[r²SCAN] excess oxygen atom in a-ZrB2, in one cell, at the highest saddle of the easiest endless path, with nearby atoms B 1.49, Zr 2.08, Zr 2.11, Zr 2.15 Å away (remark: a learned potential made the glass; no mode is imaginary here, as the unstable one also moves the host): O vibrational frequency (frozen host, lowest of three modes) = 477 cm^-1, ν_2 of O (fixed host, ν_1 ≤ ν_2 ≤ ν_3) = 552 cm^-1, highest of the three O vibrational frequencies with host atoms fixed = 619 cm^-1